Computed values

A nitrogen-for-oxygen substitution in rhombohedral Mg1 O6 Pt1 Sr3 (R-3c) (in the growth that favours it most) was studied in r²SCAN with HSE06 band edges, where its formation energy with Fermi level at valence band top (charge 0) equals 3.69 eV and its formation energy with Fermi level at valence band top (charge -1) equals 5.81 eV.
A random alloy of In6W0.25Te0.75O12 (R-3) was studied in HSE06 hybrid DFT, where its calculated band gap with spin-orbit coupling equals 3.04 eV and its calculated gap bowing equals 0.22 eV.
Within r2SCAN meta-GGA, a (001)-oriented tetragonal Au1 Cu1 Sc1 surface (I4mm) (top layer Cu, then Sc) is found to have a work function of 4.65 eV.
Within r2SCAN meta-GGA, a (101)-oriented Ruddlesden-Popper Sr2CoO4 surface (top layer O, then Sr) is found to have a work function of 4.39 eV.
Within r2SCAN meta-GGA, the (101) surface of Sc3FeC4 (Immm) (ending in half a plane of Sc over Sc and 2 C) is found to have a tensile surface stress averaged over directions of 1.2 N/m.
Cu on Ti's site in Cu2TiTe3 (C2/m) (in the growth that favours it most) was studied in r²SCAN with HSE06 band edges (remark: further charges may be stable), where its formation energy with Fermi level at valence band top (charge -2) equals 1.25 eV and its formation energy with Fermi level at valence band top (charge -3) equals 1.71 eV.
Within r²SCAN+rVV10, Sc3Se4 (R-3m) is found to have an exfoliation energy of 17.3 meV/Å², an exfoliation energy of 32 meV/atom, an exfoliation energy from a better stacking of 18.7 meV/Å², a layer states at Fermi level of 0.30 per eV per atom and a layer work function of 5.21 eV.
Within DD-RSH-CAM, a gallium-on-indium antisite in rhombohedral Ga1 In1 O6 Zn3 (R3m) (remark: further charges may be stable) is found to have a transition level above valence band (+2/0) of 0.59 eV and a transition level below conduction band (+2/0) of 3.62 eV.
Within r²SCAN+rVV10 with HSE06 band edges, a bismuth-on-selenium antisite in monoclinic Bi3 La1 Se6 (P21/m) (site 2e at 0.57 0.25 0.4) (remark: further charges may be stable) is found to have a unpaired electrons (charge +1) of 0.00, a unpaired electrons (charge 0) of 1 and a unpaired electrons (charge -1) of 0.00.
Within r2SCAN meta-GGA, a (100)-oriented tetragonal Ga3 Ir1 surface (P42/mnm) (top layer half a plane of Ga, then 2 Ga and Ir) is found to have a tensile surface stress averaged over directions of 1.6 N/m.
Within r²SCAN with HSE06 band edges, a nickel-for-mercury substitution in orthorhombic Be1 Hg1 Se2 (Pna21) (remark: further charges may be stable) is found to have a unpaired electrons (charge +1) of 3, a unpaired electrons (charge 0) of 2 and a unpaired electrons (charge -1) of 1.
Within r2SCAN meta-GGA, the (Co_Ga + Ga_Co) defect complex in orthorhombic Co1 Ga1 Mn2 (Imm2) (charge: 0) is found to have an energy to exchange two nearby atoms of 0.51 eV.
Within r²SCAN with HSE06 band edges, a lithium-for-zinc substitution in orthorhombic Mg2 S2 Se1 Zn1 (Cmc21) (in the growth that favours it most) (remark: further charges may be stable) is found to have a formation energy with Fermi level in mid gap of 0.13 eV.
a (102)-oriented tetragonal Ag4 Ba1 Te3 surface (P4/mmm) (top layer Ag, then AgTe, from the bulk band edges) was studied in HSE06 hybrid DFT, where its electron affinity equals 3.83 eV.
S on O's site next to Sn on Ga's site in beta-Ga2O3 (C2/m) was studied in r2SCAN meta-GGA (remark: S_O–Sn_Ga(+5) may not be converged), where its transition level above valence band (+5/+3) equals -0.15 eV.
a (10-11)-oriented Mg2Ni3Si Laves phase surface (top layer half a plane of Ni, then Mg) was studied in r2SCAN meta-GGA, where its outer atoms move out from slab middle (Ni) equals -0.16 Å.